Calculated properties

| compound | symmetry | functional | O 2p electron count per atom (filled states) | oxygen 2p band centre (filled states only, valence band top at zero) [eV] |
|---|---|---|---|---|
| Y3BiO7 | P-1, no. 2 | DFT-r2SCAN | 4.9 | -1.80 |